According to MACE-MPA-0 (machine-learned potential), trigonal Mg2CdZn3O6 (#156) has a ΔEf of -1.9 eV/atom. At the PBEsol level, rhombohedral ordered In0.5GaAl0.5O3 (#146) shows an electron effective mass of 0.25 m₀.